clean (001) face of HfO2 in the monoclinic phase, surface Hf atom (bonded to 4 O, and to N of the adsorbate; 0.8 Å below the adsorbate-free surface's top heavy atom) beside intact adsorbed HfCp(NMe2)3, areal coverage of 0.95 per square nanometer by r2SCAN+rVV10 (remark: the surface is metastable, as it has a lower form; partly dissociated, with a bond stretched by over 18%; a bond of the surface opens) → shortest Hf–O bond 1.92 Å, largest bonded Hf–O distance 2.25 Å, Hf(surface)-N(adsorbate) bond distance 2.18 Å